{"formula": "metathesis reaction TaH3Cl2 + AlH3 → TaH4Cl + AlH2Cl in the gas phase", "xc": "collision-limit rate theory on ωB97M-V//ωB97X-D3(BJ)", "remark": "not checked against measurements; no saddle was found, and the real rate may be far lower; the pair may be trapped as a complex", "decadic logarithm of an upper limit on the probability that a collision results in reaction at 100 °C in the high-pressure limit": -4.7, "decadic logarithm of an upper limit on the probability that a collision results in reaction at 200 °C in the high-pressure limit": -3.5, "decadic logarithm of an upper limit on the probability that a collision results in reaction at 300 °C in the high-pressure limit": -2.7, "decadic logarithm of an upper limit on the probability that a collision results in reaction at 400 °C in the high-pressure limit": -2.1}
{"formula": "protolytic elimination of HI from HfH2I2 + H2 to form HfH3I in the gas phase", "xc": "collision-limit rate theory on ωB97M-V//ωB97X-D3(BJ)", "remark": "this method missed its lab check on rates; no saddle was found, and the real rate may be far lower", "decadic logarithm of an upper limit on the probability that a collision results in reaction at 100 °C in the high-pressure limit": -25.3, "decadic logarithm of an upper limit on the probability that a collision results in reaction at 200 °C in the high-pressure limit": -19.8, "decadic logarithm of an upper limit on the probability that a collision results in reaction at 300 °C in the high-pressure limit": -16.3, "decadic logarithm of an upper limit on the probability that a collision results in reaction at 400 °C in the high-pressure limit": -13.8}
{"formula": "protolytic elimination of HF from Ru(CH3O)F4 + CH3OH to form Ru(CH3O)2F3 in the gas phase", "xc": "collision-limit rate theory on ωB97M-V//ωB97X-D3(BJ)", "remark": "this method missed its lab check on rates; no saddle was found, and the real rate may be far lower; a ground state's spin is unsure; needs a change of spin, so may be far slower", "log10 of an upper bound on the reaction probability per collision (200 °C, quartet path, high-pressure limit)": -0.1, "log10 of an upper bound on the reaction probability per collision (300 °C, quartet path, high-pressure limit)": -0.1, "log10 of an upper bound on the reaction probability per collision (400 °C, quartet path, high-pressure limit)": -0.2}
{"formula": "protolytic elimination of HBr from ScBr3 + PH3 to form Sc(PH2)Br2 in the gas phase", "xc": "collision-limit rate theory on ωB97M-V//ωB97X-D3(BJ)", "remark": "this method missed its lab check on rates; no saddle was found, and the real rate may be far lower", "decadic logarithm of an upper limit on the probability that a collision results in reaction at 100 °C in the high-pressure limit": -20.8, "decadic logarithm of an upper limit on the probability that a collision results in reaction at 200 °C in the high-pressure limit": -16.1, "decadic logarithm of an upper limit on the probability that a collision results in reaction at 300 °C in the high-pressure limit": -13.1, "decadic logarithm of an upper limit on the probability that a collision results in reaction at 400 °C in the high-pressure limit": -10.9}
{"formula": "the gas-phase ligand exchange Ta(CH3O)5 + Al(CH3)3 → Ta(CH3O)4(CH3) + Al(CH3O)(CH3)2", "xc": "collision-limit rate theory on ωB97M-V//ωB97X-D3(BJ)", "remark": "not checked against measurements; no saddle was found, and the real rate may be far lower; the pair may be trapped as a complex", "decadic logarithm of an upper limit on the probability that a collision results in reaction at 100 °C in the high-pressure limit": -0.1, "decadic logarithm of an upper limit on the probability that a collision results in reaction at 200 °C in the high-pressure limit": -0.1, "decadic logarithm of an upper limit on the probability that a collision results in reaction at 300 °C in the high-pressure limit": -0.1, "decadic logarithm of an upper limit on the probability that a collision results in reaction at 400 °C in the high-pressure limit": -0.1}